DFT results

With r²SCAN+rVV10, we obtain for a shorted capacitor of wurtzite Al0.67Sc0.33N (0001) between Pt(111) electrodes (8 cation planes thick, ordered alloy with zigzag chains of the rarer cation, at +2% biaxial strain, fcc Pt strained to fit the film, abrupt single-domain model, at the interface that the polarization points toward) (remark: not checked against measurements) a density of atomic contacts across the interface between film-side Sc and electrode-side Pt of 13.9 per nm², a closest Sc(film)···Pt(electrode) contact of 2.64 Å and an average Sc(film)–Pt(electrode) contact distance of 3.17 Å.